We ran r2SCAN+rVV10 on a surface N atom (bonded to 2 H and Si, and to In of the adsorbate; donating an H bond to N; 0.1 Å above the adsorbate-free surface's top heavy atom) beside reacted InMe3 (split into C2H6In (on N) and CH3 (on Si)) on amorphous Si₃N₄ slab terminated by NH₂ (4.3 nm⁻²) and NH (4.3 nm⁻²) (θ = 0.86 nm⁻²) (remark: one small patch, and a learned potential made the glass; the surface is metastable, as it has a lower form; other products may be lower) and found that its bond length N-H is 1.02 Å, its bond length N-Si is 1.78 Å, its bond length N-In (to the adsorbate) is 2.37 Å and its hydrogen-bond length from H to its acceptor (donated to N) is 2.36 Å.
When W_3 cluster on the clean InP(110) surface (lowest-energy motif found, surface reactions not excluded) is calculated with r2SCAN+rVV10 (remark: this method missed its lab check; may include a change of the surface itself; an atom lies within the surface; it reacts with the surface, and a lower structure may well be missing), the binding energy per atom against isolated adatoms (positive if bound) is 0.81 eV, the energy per atom relative to the bulk metal is 2.26 eV and the binding energy per atom against free atoms (positive if bound) is 6.09 eV.
We ran optB88-vdW//rev-vdW-DF2 on Mo(PF₂)(PF₃)(a) → Mo(PF₃)(a) + PF₂(a) on the molybdenum (110) surface (remark: the same calculation in rev-vdW-DF2 missed its lab check) and found that its activation barrier from the adsorbed reactant is 0.25 eV.
We ran r2SCAN+rVV10 on the reaction Al(CH3)2* → AlCH3* + CH3* (decomposition of an adsorbed fragment; the group's CH3 moves to a surface Si atom that is three or more bonds from its site, and its Al atom bonds to a surface Si atom that is two bonds from its site) at the two atoms of one dimer (Si-Al(CH3)2 and Si-CH3) on otherwise clean Si(001)-2×1 (2.36 nm² cell) (remark: the surface rearranged as it relaxed) and found that its zero-point correction to the activation barrier (from the start of the path) is -0.01 eV.